Simulation summary

ZrSi2O6 (space group P-31m), in the unit cell of ZrGe2O6 by OFR2 => theoretical VBM–CBM gap 3.28 eV
carborundum (SiC) (space group P3m1), ε_[11-20] = +1.5%, uniaxial by GLLB-SC => theoretical minimum vertical band gap 4.024 eV [experiment: unstrained SiC (3C, F-43m): smallest direct gap = 6.0 eV (298 K)]
CuNi2Co3 (space group P4/mmm), in the unit cell of PtNi2Co3 by vdW-DF-cx => N(E) within ~0.2 eV of EF 1.327 states/eV per atom, spin polarization around the Fermi energy -76.79 %, highest spin moment of any atom 1.742 μ_B
caesium nitrite (CsNO2) (space group C2) by hybrid DFT (HSE06) => lowest Γ-point phonon frequency excluding acoustic modes (imaginary reported as negative) 53.75 cm⁻¹